rhombohedral In4AlSb5 [R3m, no. 160]
functional: DFT (PBEsol)
formation energy from the elements: -0.1 eV atom⁻¹

Li2InAlSe4 [I-4]
functional: DFT (r2SCAN)
remark: doubtful: it includes the strain energy of another functional's geometry
formation energy from the elements: -1.2 eV atom⁻¹

tetragonal NaReS4 [I4_1/amd, no. 141]
functional: PET-MAD-S 1.6 (machine-learned potential)
formation energy from the elements: -0.5 eV atom⁻¹

rhombohedral Cd2Ge2N3Cl3 [R3, no. 146]
functional: DFT (PBEsol)
formation energy from the elements: -0.3 eV atom⁻¹

CaAg2GeO4 [I-42m]
functional: DFT (PBEsol)
formation energy from the elements: -1.4 eV atom⁻¹

PtNi3Si4 [Pm]
functional: DFT (PBEsol)
formation energy from the elements: -0.6 eV atom⁻¹

Sr3CaHF7 [Amm2]
functional: DFT (PBEsol)
formation energy from the elements: -3.5 eV atom⁻¹

tetragonal LiBiO2 [I4_1/amd, no. 141]
functional: DFT (PBEsol)
formation energy from the elements: -1.4 eV atom⁻¹

tetragonal In3PAs2 [I-4m2, no. 119]
functional: DFT (PBE)
formation energy from the elements: -0.2 eV atom⁻¹

rock-salt gallium monoarsenide [Fm-3m, no. 225]
functional: DFT (PBE)
formation energy from the elements: 0.0 eV atom⁻¹
experiment: GaAs (F-43m): formation enthalpy -71 kJ/mol (298 K)

rhombohedral Al2NP [R3m, no. 160]
functional: PET-OMAD-S (machine-learned potential)
formation energy from the elements: -0.7 eV atom⁻¹

Ga5SbAs6 [Pmm2]
functional: LAK
remark: doubtful: it includes the strain energy of another functional's geometry
formation energy from the elements: -0.3 eV atom⁻¹